Simulation summary

At the DFT (r2SCAN) level, a V_N^0 center (site 1 of 3) in Sc5InN6 in P-3m1 (supercell of 48 atoms) shows a mean outward shift of the defect site's first shell of neighbours of 0.074 Å and a largest shift of a host atom of 0.079 Å.
At the DFT (PBE) level, a V_Si^0 center (site 2 of 8) in GeSi2 in Cm (supercell of 36 atoms) shows a mean outward shift of the defect site's first shell of neighbours of -0.171 Å and a largest shift of a host atom of 0.570 Å.
According to DFT (PBEsol), a neutral O vacancy (site 2 of 2) in Pb3O4 in P42/mbc (28-atom cell) has a mean outward shift of the defect site's first shell of neighbours of 0.117 Å and a largest shift of a host atom of 0.738 Å.
At the DFT-LDA level, an Al_Cu^0 center (next to 7 Al, 3 Cu and 1 Pt) in PtNi2Cu2Al5 in P3m1 (supercell of 30 atoms) shows a mean outward shift of the defect site's first shell of neighbours of 0.061 Å and a largest shift of a host atom of 0.189 Å.
According to DFT (r2SCAN), a V_Li^0 center in LiC in Immm (supercell of 32 atoms) has a mean outward shift of the defect site's first shell of neighbours of 0.061 Å and a largest shift of a host atom of 0.234 Å.
According to DFT (PBEsol), a P_Al^0 center in B3 AlP (supercell of 54 atoms) has a mean outward shift of the defect site's first shell of neighbours of -0.036 Å and a largest shift of a host atom of 0.036 Å.
At the PBE+D3(BJ) level, a neutral Se vacancy in NbSSe in P-6m2 (24-atom cell) shows a mean outward shift of the defect site's first shell of neighbours of 0.173 Å and a largest shift of a host atom of 0.320 Å.
At the DFT (PBE) level, a neutral Ta vacancy (site 1 of 2) in MgHfTa2O8 in C2 (24-atom cell) shows a mean outward shift of the defect site's first shell of neighbours of 0.374 Å and a largest shift of a host atom of 0.461 Å.
At the DFT (r2SCAN) level, a V_Pb^0 center in Pb2AlNbO6 in Pm (supercell of 30 atoms) shows a mean outward shift of the defect site's first shell of neighbours of 0.049 Å and a largest shift of a host atom of 0.749 Å.
At the DFT (PBEsol) level, a V_In^0 center (next to 10 In and 2 Sn) in In5Sn in R32 ((0001)-oriented, in-plane biaxial strain of +2%, supercell size 24 atoms) shows a mean outward shift of the defect site's first shell of neighbours of -0.051 Å and a largest shift of a host atom of 0.138 Å.
At the DFT (r2SCAN) level, a neutral C vacancy (next to 6 Mo) in NbW2Mo2C5 in P3m1 (40-atom cell) shows a mean outward shift of the defect site's first shell of neighbours of 0.025 Å and a largest shift of a host atom of 0.043 Å.
According to DFT (r2SCAN), a V_Pd^0 center (next to 6 In and 3 Lu) in LuPdIn in P31m (supercell of 27 atoms) has a mean outward shift of the defect site's first shell of neighbours of -0.088 Å and a largest shift of a host atom of 0.313 Å.
At the DFT (r2SCAN) level, a V_Ru^0 center in ThRu3B2 in P6/mmm (supercell of 36 atoms) shows a mean outward shift of the defect site's first shell of neighbours of 0.006 Å and a largest shift of a host atom of 0.267 Å.
At the DFT (PBE) level, a V_Pt^0 center in PtSiS in P213 (supercell of 24 atoms) shows a mean outward shift of the defect site's first shell of neighbours of 0.024 Å and a largest shift of a host atom of 0.076 Å.
According to DFT (PBE), a V_S^0 center (site 6 of 6) in CdZn2S3 in P3m1 (supercell of 36 atoms) has a mean outward shift of the defect site's first shell of neighbours of -0.076 Å and a largest shift of a host atom of 0.815 Å.
According to DFT (PBE), a neutral N vacancy in TaWN2 in Imm2 (32-atom cell) has a mean outward shift of the defect site's first shell of neighbours of -0.018 Å and a largest shift of a host atom of 0.104 Å.
According to DFT (PBEsol), a neutral Si-on-C antisite (site 2 of 3) in SnSi4C5 in I-4m2 (50-atom cell) has a mean outward shift of the defect site's first shell of neighbours of 0.268 Å and a largest shift of a host atom of 0.268 Å.
At the DFT (PBE) level, a V_Os^0 center in B2 OsZr (supercell of 32 atoms) shows a mean outward shift of the defect site's first shell of neighbours of -0.053 Å and a largest shift of a host atom of 0.053 Å.
According to DFT (PBEsol), a V_Ta^0 center in TaSiC2 in P63mc (supercell of 32 atoms) has a mean outward shift of the defect site's first shell of neighbours of 0.073 Å and a largest shift of a host atom of 0.096 Å.
At the DFT (r2SCAN) level, a neutral In-on-Sb antisite (site 4 of 4) in In3GaSb4 in R3m (32-atom cell) shows a mean outward shift of the defect site's first shell of neighbours of -0.015 Å and a largest shift of a host atom of 0.051 Å.
According to DFT (r2SCAN), a V_Ge^0 center (next to 2 Ge and 2 Si) in Ge3Si in P-1 (supercell of 32 atoms) has a mean outward shift of the defect site's first shell of neighbours of -0.243 Å and a largest shift of a host atom of 0.352 Å.
At the DFT (PBE) level, a neutral Ge-on-Si antisite (site 1 of 4) in GeSi4 in C2/m (30-atom cell) shows a mean outward shift of the defect site's first shell of neighbours of 0.044 Å and a largest shift of a host atom of 0.045 Å.
At the DFT (PBEsol) level, a Ta_Ni^0 center in Ta3Ni2Si in Fd-3m (supercell of 24 atoms) shows a mean outward shift of the defect site's first shell of neighbours of 0.064 Å and a largest shift of a host atom of 0.126 Å.
At the DFT-LDA level, a V_N^0 center (site 4 of 8) in SiGe5N8 in Pm (supercell of 28 atoms) shows a mean outward shift of the defect site's first shell of neighbours of -0.126 Å and a largest shift of a host atom of 0.180 Å.
According to DFT (PBE), a V_Ge^0 center (3-fold site) in SnGe2SeTe2 in P3m1 (supercell of 24 atoms) has a mean outward shift of the defect site's first shell of neighbours of -0.007 Å and a largest shift of a host atom of 0.375 Å.
According to DFT (r2SCAN), a V_Sn^0 center in SnSi3 in P3m1 (supercell of 36 atoms) has a mean outward shift of the defect site's first shell of neighbours of -0.478 Å and a largest shift of a host atom of 0.659 Å.
According to DFT (PBEsol), a neutral Fe-on-Al antisite in Bi2FeAlO6 in R3 (40-atom cell) (remark: not the ground state) has a mean outward shift of the defect site's first shell of neighbours of -0.010 Å and a largest shift of a host atom of 0.125 Å.
At the DFT (PBE) level, an As_P^0 center in Al2AsP in P-4m2 (supercell of 32 atoms) shows a mean outward shift of the defect site's first shell of neighbours of 0.067 Å and a largest shift of a host atom of 0.067 Å.
At the rev-vdW-DF2 level, a W_Se^0 center (site 4 of 4) in WMo3Se8 in Pmm2 (supercell of 24 atoms) shows a mean outward shift of the defect site's first shell of neighbours of -0.079 Å and a largest shift of a host atom of 0.088 Å.
At the DFT (PBEsol) level, a V_Al^0 center in Cu2GaAlO4 in C2/m ((10-10)-oriented, in-plane biaxial strain of +2.4%, supercell size 32 atoms) shows a mean outward shift of the defect site's first shell of neighbours of 0.176 Å and a largest shift of a host atom of 0.185 Å.
According to DFT-LDA, a V_S^0 center (site 2 of 2) in AlInGa2S6 in R3 (supercell of 30 atoms) has a mean outward shift of the defect site's first shell of neighbours of -0.059 Å and a largest shift of a host atom of 1.003 Å.
At the DFT (PBE) level, a V_C^0 center (site 1 of 2) in 4H-SiC in P63mc (supercell of 32 atoms) shows a mean outward shift of the defect site's first shell of neighbours of 0.034 Å and a largest shift of a host atom of 0.059 Å.